DFT results

optB88-vdW gives Cu3Mo (Pmmm) (remark: doubtful: it includes the strain energy of another functional's geometry) a ΔE relative to Pmmn of -114.8 meV per atom. PET-OMat-S (machine-learned potential) predicts that Au3Ge (Pm-3m) has a ΔE relative to Pmmn of 51.68 meV per atom. optB88-vdW gives SnInAu2 (R-3m) (remark: doubtful: it includes the strain energy of another functional's geometry) a ΔE relative to Pmmn of 48.06 meV per atom. rSCAN predicts that Na2CsAs (R-3m) (remark: doubtful: it includes the strain energy of another functional's geometry) has a ΔE relative to Pmmn of 22.12 meV per atom. PBEsol+D3(BJ) gives TlLiO (P63mc) (remark: doubtful: it includes the strain energy of another functional's geometry) a ΔE relative to Pmmn of 70.95 meV per atom. HISS predicts that InCuAu2 (I4/mmm) (remark: doubtful: it includes the strain energy of another functional's geometry) has a ΔE relative to Pmmn of 1.47 meV per atom. PET-OMat-S (machine-learned potential) gives CuAu3 (P21/m) a ΔE relative to Pmmn of -1.46 meV per atom. HSE06 gives SnInCu2 (Pmc21) (remark: doubtful: it includes the strain energy of another functional's geometry) a ΔE relative to Pmmn of 16.69 meV per atom. MACE-MPA-0 (machine-learned potential) gives SnAg3 (P63/mmc) a ΔE relative to Pmmn of 0.90 meV per atom.